Simulation summary

crystal & space group & functional & result \\
\hline
V$_{3}$MoC$_{4}$ & P4/mmm, No. 123 & r²SCAN & elastic modulus C$_{44}$ 190.6 GPa; Poisson's ratio (Voigt–Reuss–Hill average) 0.229; polycrystalline longitudinal sound velocity 9.633 km/s; shear sound speed (polycrystalline) 5.711 km/s; Debye temperature derived from elastic moduli 894.9 K \\
Ca$_{6}$IrO & P-31m, No. 162 & HSE06 & elastic modulus C$_{44}$ 5.51 GPa; Poisson's ratio (Voigt–Reuss–Hill average) 0.337; polycrystalline longitudinal sound velocity 3.417 km/s; shear sound speed (polycrystalline) 1.696 km/s; Debye temperature derived from elastic moduli 177.7 K \\
NbAu$_{4}$ & I4/mmm, No. 139 & SevenNet-l3i5 (machine-learned potential) & elastic modulus C$_{44}$ 7.73 GPa; Poisson's ratio (Voigt–Reuss–Hill average) 0.477 \\
ZnGa2GeO6 & R3 & SevenNet-l3i5+D3(BJ) (machine-learned potential) & elastic modulus C$_{44}$ 57.70 GPa; Poisson's ratio (Voigt–Reuss–Hill average) 0.331; polycrystalline longitudinal sound velocity 6.893 km/s; shear sound speed (polycrystalline) 3.462 km/s; Debye temperature derived from elastic moduli 536.7 K \\